When a Mg(C) center in cubic carbon [Fd-3m, No. 227] (neutral charge state, spin magnetic moment 2 μ_B) is calculated with PBEsol (remark: rough, as its spin state depends on the k-points; sensitive to a small gap between the defect's levels), the on-site force constant of Mg along the softest direction is 22.1 eV/Å², the middle eigenvalue of the on-site force-constant matrix of Mg is 22.1 eV/Å² and the on-site IFC of Mg (stiffest axis) is 30.0 eV/Å².